Task: estimate the r2SCAN+rVV10 result for the reaction N-H* + Si2H6 → N-SiH3* + SiH4 on a-Si₃N₄ surface bearing 4.3 NH₂ groups and 4.3 NH groups per nm² (simulation cell cross-section 1.16 nm²) (remark: one patch of a glass that a learned potential made; the slab has a lower form).
Answer: Bader net atomic charge of the reacting N at the saddle point -1.76 e and Bader net atomic charge of the reacting H at the saddle point 0.41 e